Relaxed structures from a DFT study of CCCHCCF2 adsorbed on Al/Cu-terminated θ-CuAl2(101)

They can include metastable forms and reference structures, such as a clean host or a free molecule. Learned potentials proposed many of the starting structures, and made any amorphous part.

A slab (Al48C5Cu24F2H), relaxed in rev-vdW-DF2 with the first 30 atoms held:
80
Lattice="12.0884 0 0 -3.0221 11.6434 0 0 0 22.5" pbc="T T F"
Al 3.979 2.763 6
Al 10.023 2.763 6
Al 0.957 6.644 6
Al 7.001 6.644 6
Al -2.065 10.525 6
Al 3.979 10.525 6
Cu 0 1.254 6.348
Cu 6.044 1.254 6.348
Cu 3.022 5.135 6.348
Cu 9.066 5.135 6.348
Cu 0 9.016 6.348
Cu 6.044 9.016 6.348
Al 0.957 3.626 6.696
Al 7.001 3.626 6.696
Al 3.979 7.507 6.696
Al 10.023 7.507 6.696
Al 0.957 11.388 6.696
Al 7.001 11.388 6.696
Al 2.065 1.235 7.896
Al 8.11 1.235 7.896
Al -0.957 5.116 7.896
Al 5.088 5.116 7.896
Al 2.065 8.997 7.896
Al 8.11 8.997 7.896
Cu 3.022 3.607 8.244
Cu 9.066 3.607 8.244
Cu 0 7.488 8.244
Cu 6.044 7.488 8.244
Cu 3.022 11.369 8.244
Cu 9.066 11.369 8.244
Al 5.064 2.09 8.577
Al 11.13 2.099 8.578
Al 2.065 5.949 8.627
Al 8.083 5.955 8.562
Al -1.016 9.834 8.619
Al 5.086 9.871 8.584
Al 7.025 3.546 9.712
Al 3.964 7.456 9.741
Al 0.97 3.555 9.761
Al 10.008 7.448 9.796
Al 0.97 11.337 9.752
Al 7.012 11.373 9.754
Cu 3.022 2.051 10.137
Cu 9.079 2.05 10.146
Cu 0.003 5.934 10.15
Cu 3.029 9.815 10.139
Cu 6.028 5.922 10.171
Cu 8.989 9.809 10.221
Al 6.988 8.258 10.399
Al 0.956 0.518 10.506
Al 7.053 0.54 10.464
Al 10.139 4.324 10.464
Al 4.006 4.405 10.542
Al 0.903 8.291 10.476
Al 8.16 5.769 11.516
Al 5.064 1.995 11.63
Al 11.121 2.001 11.682
Al 2.076 5.883 11.705
Al -1.028 9.805 11.659
Cu 3.057 0.444 12.022
Cu 0.078 4.305 12.043
Cu 6.133 4.288 11.977
Cu 2.89 8.193 11.998
Al 4.772 9.992 11.956
Cu 9.119 0.481 12.061
Cu 9.098 8.138 12.143
C 6.135 8.591 12.185
Al 1.715 2.534 12.346
Al -1.305 6.36 12.349
Al 7.749 2.517 12.368
Al 4.988 6.902 12.366
Al 1.653 10.307 12.367
Al 7.633 10.27 12.429
C 7.186 8.434 13.196
C 5.954 6.528 14.086
C 7.088 7.438 14.155
H 7.861 7.317 14.921
F 4.69 4.761 15.037
C 5.695 5.636 15.057
F 6.371 5.49 16.197

A slab (Al48C5Cu24F2H), relaxed in rev-vdW-DF2 with the first 30 atoms held:
80
Lattice="12.0884 0 0 -3.0221 11.6434 0 0 0 22.5" pbc="T T F"
Al 3.979 2.763 6
Al 10.023 2.763 6
Al 0.957 6.644 6
Al 7.001 6.644 6
Al -2.065 10.525 6
Al 3.979 10.525 6
Cu 0 1.254 6.348
Cu 6.044 1.254 6.348
Cu 3.022 5.135 6.348
Cu 9.066 5.135 6.348
Cu 0 9.016 6.348
Cu 6.044 9.016 6.348
Al 0.957 3.626 6.696
Al 7.001 3.626 6.696
Al 3.979 7.507 6.696
Al 10.023 7.507 6.696
Al 0.957 11.388 6.696
Al 7.001 11.388 6.696
Al 2.065 1.235 7.896
Al 8.11 1.235 7.896
Al -0.957 5.116 7.896
Al 5.088 5.116 7.896
Al 2.065 8.997 7.896
Al 8.11 8.997 7.896
Cu 3.022 3.607 8.244
Cu 9.066 3.607 8.244
Cu 0 7.488 8.244
Cu 6.044 7.488 8.244
Cu 3.022 11.369 8.244
Cu 9.066 11.369 8.244
Al 5.065 2.064 8.578
Al 11.115 2.084 8.58
Al 2.075 5.976 8.607
Al 8.052 5.96 8.596
Al -0.994 9.829 8.613
Al 5.077 9.852 8.594
Al 7.025 3.546 9.691
Al 0.954 11.329 9.733
Al 7.02 11.344 9.747
Al 0.964 3.553 9.752
Al 10.009 7.436 9.756
Al 4.005 7.486 9.792
Cu 3.007 2.015 10.138
Cu 9.068 2.048 10.128
Cu -0.035 5.921 10.124
Cu 3.005 9.811 10.122
Cu 5.995 5.943 10.221
Cu 9.011 9.793 10.161
Al 0.97 0.481 10.507
Al 7.044 0.497 10.463
Al 3.997 4.29 10.48
Al 10.018 4.381 10.495
Al 0.927 8.312 10.485
Al 6.835 8.309 10.627
Al 11.118 2.017 11.634
Al 1.963 5.823 11.581
Al 8.059 5.873 11.628
Al 5.046 1.917 11.661
Al -0.993 9.779 11.703
Cu 6.109 4.181 11.918
Al 4.944 9.968 11.871
Cu 3.022 0.421 12.043
Cu 9.164 0.493 12.024
Cu -0.005 4.307 12.024
Cu 2.937 8.111 11.975
Cu 9.062 8.189 12.027
Al 1.669 2.532 12.34
Al 7.766 2.498 12.348
Al 4.523 6.171 12.326
Al -1.384 6.389 12.341
Al 1.927 10.631 12.343
Al 7.697 10.296 12.356
C 3.416 9.72 13.28
C 3.752 8.631 13.951
C 4.664 6.377 14.299
C 4.335 7.719 14.749
F 5.405 4.188 14.87
C 5.054 5.441 15.176
H 4.593 8.031 15.768
F 5.134 5.598 16.501

A slab (Al48C5Cu24F2H), relaxed in rev-vdW-DF2 with the first 30 atoms held:
80
Lattice="12.0884 0 0 -3.0221 11.6434 0 0 0 22.5" pbc="T T F"
Al 3.979 2.763 6
Al 10.023 2.763 6
Al 0.957 6.644 6
Al 7.001 6.644 6
Al -2.065 10.525 6
Al 3.979 10.525 6
Cu 0 1.254 6.348
Cu 6.044 1.254 6.348
Cu 3.022 5.135 6.348
Cu 9.066 5.135 6.348
Cu 0 9.016 6.348
Cu 6.044 9.016 6.348
Al 0.957 3.626 6.696
Al 7.001 3.626 6.696
Al 3.979 7.507 6.696
Al 10.023 7.507 6.696
Al 0.957 11.388 6.696
Al 7.001 11.388 6.696
Al 2.065 1.235 7.896
Al 8.11 1.235 7.896
Al -0.957 5.116 7.896
Al 5.088 5.116 7.896
Al 2.065 8.997 7.896
Al 8.11 8.997 7.896
Cu 3.022 3.607 8.244
Cu 9.066 3.607 8.244
Cu 0 7.488 8.244
Cu 6.044 7.488 8.244
Cu 3.022 11.369 8.244
Cu 9.066 11.369 8.244
Al 5.073 2.092 8.578
Al 11.13 2.101 8.589
Al 8.093 5.944 8.618
Al 2.051 5.954 8.575
Al 5.045 9.841 8.609
Al -0.955 9.869 8.576
Al 10.002 7.464 9.7
Al 0.963 11.374 9.743
Al 0.976 3.564 9.762
Al 7.002 3.551 9.756
Al 3.974 7.457 9.809
Al 7.022 11.348 9.752
Cu 9.064 2.06 10.134
Cu 6.031 5.923 10.14
Cu 9.095 9.814 10.149
Cu 3.016 2.051 10.165
Cu 0.007 5.904 10.156
Cu 2.952 9.815 10.195
Al 0.983 8.227 10.362
Al 1.002 0.514 10.482
Al 6.993 0.537 10.493
Al 4 4.371 10.529
Al 10.045 4.414 10.525
Al 6.933 8.308 10.461
Al 11.102 1.992 11.631
Al 5.032 9.844 11.649
Al 5.052 2.003 11.671
Al 2.068 5.864 11.733
Al 8.085 5.89 11.703
Cu 9.085 0.465 12.019
Cu 6.096 4.304 12.033
Cu 8.874 8.221 12.004
Al -1.22 9.843 12.01
Cu 3.054 0.406 12.059
Cu 0.034 4.305 12.059
Cu 3.142 8.252 12.168
C 0.179 8.427 12.228
Al 7.741 2.545 12.346
Al 4.785 6.411 12.341
Al -1.225 6.867 12.275
Al 1.685 2.489 12.369
Al 1.541 10.156 12.381
Al 7.693 10.345 12.365
C 1.294 7.87 12.971
C 1.135 6.677 13.723
C -0.196 6.046 13.774
H 1.947 6.335 14.377
C -0.54 5.144 14.711
F 10.359 4.546 14.801
F 0.224 4.748 15.73

A slab (Al48C5Cu24F2H), relaxed in rev-vdW-DF2 with the first 30 atoms held:
80
Lattice="12.0884 0 0 -3.0221 11.6434 0 0 0 22.5" pbc="T T F"
Al 3.979 2.763 6
Al 10.023 2.763 6
Al 0.957 6.644 6
Al 7.001 6.644 6
Al -2.065 10.525 6
Al 3.979 10.525 6
Cu 0 1.254 6.348
Cu 6.044 1.254 6.348
Cu 3.022 5.135 6.348
Cu 9.066 5.135 6.348
Cu 0 9.016 6.348
Cu 6.044 9.016 6.348
Al 0.957 3.626 6.696
Al 7.001 3.626 6.696
Al 3.979 7.507 6.696
Al 10.023 7.507 6.696
Al 0.957 11.388 6.696
Al 7.001 11.388 6.696
Al 2.065 1.235 7.896
Al 8.11 1.235 7.896
Al -0.957 5.116 7.896
Al 5.088 5.116 7.896
Al 2.065 8.997 7.896
Al 8.11 8.997 7.896
Cu 3.022 3.607 8.244
Cu 9.066 3.607 8.244
Cu 0 7.488 8.244
Cu 6.044 7.488 8.244
Cu 3.022 11.369 8.244
Cu 9.066 11.369 8.244
Al 5.059 2.065 8.581
Al 11.117 2.095 8.588
Al 2.041 5.959 8.601
Al 8.088 5.958 8.597
Al -1.017 9.834 8.578
Al 5.083 9.846 8.607
Al 7.01 3.551 9.733
Al 0.958 11.312 9.733
Al 7.017 11.369 9.699
Al 0.964 3.575 9.767
Al 3.981 7.444 9.759
Al 10.016 7.445 9.79
Cu 2.987 2.028 10.141
Cu 9.041 2.025 10.135
Cu -0.034 5.927 10.161
Cu 6.013 5.92 10.152
Cu 3.025 9.788 10.165
Cu 9.038 9.8 10.194
Al 0.923 0.493 10.517
Al 6.996 0.46 10.508
Al 4.006 4.311 10.474
Al 10.033 4.352 10.492
Al 1.007 8.223 10.544
Al 6.996 8.276 10.463
Al -0.964 9.755 11.547
Al 5.03 1.949 11.638
Al 8.043 5.814 11.629
Al 11.036 1.958 11.698
Al 1.982 5.836 11.657
Al 5.036 9.721 11.776
Cu 3.011 0.431 12.018
Cu 9.031 0.407 12.009
Cu 6.066 4.231 11.997
Cu -0.004 4.268 12.039
Cu 9.031 8.131 12.117
Cu 2.999 8.211 12.132
Al 7.703 2.483 12.342
Al 4.65 6.217 12.295
Al 1.651 10.337 12.325
Al 7.712 10.376 12.266
Al 1.622 2.483 12.354
Al -1.4 6.317 12.375
C 4.697 8.036 13.176
C 5.725 8.361 13.889
C 8.033 9.268 13.938
F -1.873 10.145 14.398
C 6.843 8.676 14.562
C 9.12 9.45 14.723
H 6.824 8.581 15.654
F 9.249 9.02 15.976

A slab (Al48C5Cu24F2H), relaxed in rev-vdW-DF2 with the first 30 atoms held:
80
Lattice="12.0884 0 0 -3.0221 11.6434 0 0 0 22.5" pbc="T T F"
Al 3.979 2.763 6
Al 10.023 2.763 6
Al 0.957 6.644 6
Al 7.001 6.644 6
Al -2.065 10.525 6
Al 3.979 10.525 6
Cu 0 1.254 6.348
Cu 6.044 1.254 6.348
Cu 3.022 5.135 6.348
Cu 9.066 5.135 6.348
Cu 0 9.016 6.348
Cu 6.044 9.016 6.348
Al 0.957 3.626 6.696
Al 7.001 3.626 6.696
Al 3.979 7.507 6.696
Al 10.023 7.507 6.696
Al 0.957 11.388 6.696
Al 7.001 11.388 6.696
Al 2.065 1.235 7.896
Al 8.11 1.235 7.896
Al -0.957 5.116 7.896
Al 5.088 5.116 7.896
Al 2.065 8.997 7.896
Al 8.11 8.997 7.896
Cu 3.022 3.607 8.244
Cu 9.066 3.607 8.244
Cu 0 7.488 8.244
Cu 6.044 7.488 8.244
Cu 3.022 11.369 8.244
Cu 9.066 11.369 8.244
Al 5.065 2.065 8.578
Al 11.116 2.084 8.58
Al 2.076 5.976 8.609
Al 8.053 5.96 8.595
Al -0.994 9.829 8.613
Al 5.077 9.852 8.594
Al 7.025 3.546 9.69
Al 0.953 11.33 9.732
Al 7.02 11.344 9.746
Al 0.964 3.554 9.753
Al 10.009 7.436 9.757
Al 4.006 7.487 9.794
Cu 3.007 2.016 10.138
Cu 9.069 2.048 10.128
Cu -0.033 5.922 10.125
Cu 3.004 9.811 10.122
Cu 5.996 5.942 10.22
Cu 9.01 9.793 10.161
Al 0.969 0.482 10.507
Al 7.043 0.499 10.461
Al 3.997 4.293 10.482
Al 10.02 4.382 10.495
Al 0.927 8.312 10.486
Al 6.836 8.309 10.626
Al 11.118 2.018 11.635
Al 1.965 5.825 11.585
Al 8.059 5.873 11.627
Al 5.045 1.917 11.661
Al -0.993 9.78 11.703
Cu 6.108 4.18 11.916
Al 4.943 9.969 11.866
Cu 3.02 0.423 12.043
Cu 9.165 0.493 12.024
Cu -0.004 4.309 12.025
Cu 2.937 8.114 11.978
Cu 9.062 8.189 12.027
Al 1.669 2.533 12.34
Al 7.767 2.498 12.347
Al 4.53 6.179 12.327
Al -1.384 6.39 12.341
Al 1.924 10.633 12.34
Al 7.695 10.295 12.357
C 3.413 9.729 13.277
C 3.766 8.646 13.947
C 4.713 6.405 14.295
C 4.371 7.744 14.741
F 5.52 4.24 14.867
C 5.152 5.489 15.17
H 4.639 8.065 15.756
F 5.274 5.664 16.489
